O vacancy (V_O) in an MIM stack of amorphous Al₂O₃ with TiN(001) electrodes, 5.2 more O atoms/nm², 5.9 Å from the electrode's outer plane at interface 1, in the amorphous Al2O3, at a site bonded to 3 Al, 8.6×10¹³ per cm² by LAK (remark: one site in one model) → charge state of the defect when the electrode sets the Fermi level 2 e, ΔN_Bader of the electrode due to the defect (positive for electrons gained) 0.68
an O vacancy in a stack of amorphous HfO2 and amorphous SiO2 between TiN(001) electrodes with 1.7 more O per nm², 11.4 Å from the electrode's outer plane at interface 1 (with the amorphous HfO2) and 0.8 Å from the boundary between the oxides, in the amorphous HfO2, at a site bonded to 2 Hf + 1 Si, 8.6×10¹³ per cm² by LAK (remark: one site in one model) → charge state of the defect when the electrode sets the Fermi level 0.00 e, ΔN_Bader of the electrode due to the defect (positive for electrons gained) 0.01
O vacancy (V_O) in an MIM stack of amorphous Ta₂O₅ with TiN(001) electrodes, 5.2 more O atoms/nm², 8.4 Å from the electrode's outer plane at interface 2, in the amorphous Ta2O5, at a site bonded to 3 Ta, 8.6×10¹³ per cm² by r2SCAN (remark: one site in one model) → charge state of the defect when the electrode sets the Fermi level 2 e, ΔN_Bader of the electrode due to the defect (positive for electrons gained) 0.58, minimum Ta–Ta separation across the vacancy 3.48 Å
H_i in W(001)/o-Hf₀.₅Zr₀.₅O₂/W(001), 8.1 Å from the electrode's outer plane at interface 1, in the orthorhombic Hf0.5Zr0.5O2, 7.5×10¹³ per cm² by r2SCAN (remark: one site in one model) → charge state of the defect when the electrode sets the Fermi level -1 e, ΔN_Bader of the electrode due to the defect (positive for electrons gained) -0.21, Bader charge on H -0.54 e, H–Zr bond length, the shortest bond of the H atom 2 Å
an O vacancy in a stack of amorphous HfO2 between W(110) electrodes, 5.8 Å from the electrode's outer plane at interface 1, in the amorphous HfO2, at a site bonded to 4 Hf, 8.8×10¹³ per cm² by HSE06 (remark: one site in one model) → charge state of the defect when the electrode sets the Fermi level 0.00 e, minimum Hf–Hf separation across the vacancy 3.15 Å
hydrogen interstitial in an ruthenium(0001)/amorphous HfO₂/ruthenium(0001) stack, 7.5 Å from the electrode's outer plane at interface 1, in the amorphous HfO2, 10.5×10¹³ per cm² by HSE06 (remark: one site in one model; run without spin) → charge state of the defect when the electrode sets the Fermi level 1 e, ΔN_Bader of the electrode due to the defect (positive for electrons gained) 0.39, H–O bond length, the shortest bond of the H atom 0.980 Å, Bader charge on H 0.64 e
an O vacancy in a stack of amorphous ZrO2 between TiN(001) electrodes, 6.0 Å from the electrode's outer plane at interface 1, in the amorphous ZrO2, at a site bonded to 3 Zr, 8.6×10¹³ per cm² by HSE06 (remark: one site in one model; only metastable here) → charge state of the defect when the electrode sets the Fermi level 2 e, ΔN_Bader of the electrode due to the defect (positive for electrons gained) 0.82, minimum Zr–Zr separation across the vacancy 3.72 Å
Al_Hf in a stack of (010)-oriented m-HfO₂ between (001)-oriented TiN electrodes, 10.7 Å from the electrode's outer plane at interface 1, in the monoclinic HfO2, at a site bonded to 7 O, 9.4×10¹³ per cm² by HSE06 (remark: one site in one model) → charge state of the defect when the electrode sets the Fermi level -1 e, ΔN_Bader of the electrode due to the defect (positive for electrons gained) -0.48, Al–O bond length, the shortest bond of the Al atom 1.84 Å, Bader charge on Al 2.59 e